Computed values

monoclinic Ga₂O₃, Fe substituting for Ga (Fe_Ga), Ga_oct site, q = +1, 2 unpaired electrons by HSE06 hybrid DFT => distance from Fe to O (the 5th to 6th nearest O) 1.98 Å, stretching force constant between Fe and O (the 5th to 6th nearest O) 3.5 eV/Å²